Computed values

r2SCAN+rVV10 run on NpAc2Cs3Se6 in C2/m finished: convex hull distance ΔE_hull = 6 meV atom⁻¹, E_coh = 4.59 eV/atom, density ρ = 5.88 g/cm3, formation energy with SOC = -1.977 eV/atom